Compound & Symmetry & Theory & Remark & Formation energy referenced to the I4mm phases of Sc$_3$GaAlN$_5$ and Sc$_3$GaInN$_5$ [meV per atom] \\
\hline
AlGa$_2$InN$_{10}$Sc$_6$ & Amm2 & LDA (VWN) & doubtful: it includes the strain energy of another functional's geometry & 8.597 \\